Crystal; Theory; Remark; Shortest Al-W distance (adsorbate Al, surface W) [Å]; Shortest F-W distance (adsorbate F, surface W) [Å]; Al-C bond length of the adsorbed species [Å]; C-H bond length of the adsorbed species [Å]; Al-F bond length of the adsorbed species [Å]
Al(CH3)F adsorbed on W(110); rev-vdW-DF2; some starts fell apart, so it may be short-lived; 2.64; 2.21; 1.95; 1.10; 1.79